* Cl6Cs2PbSn (P4/mmm): MACE-MPA-0 (machine-learned potential) c44 6.91 GPa, Poisson's ratio (Hill) 0.296, longitudinal acoustic velocity (polycrystalline average) 3.181 km s⁻¹, transverse sound velocity vt of the polycrystalline aggregate 1.713 km s⁻¹, elastic-constant Debye temperature TD 171.0 K
* AlGa2Sb3 (I-4m2): r2SCAN+D3(BJ) orientationally averaged effective hole mass (harmonic average) 0.146 m_0, Voigt–Reuss–Hill shear modulus 34.61 GPa, VRH-averaged elastic modulus E 86.43 GPa, c11 109.8 GPa, c12 21.27 GPa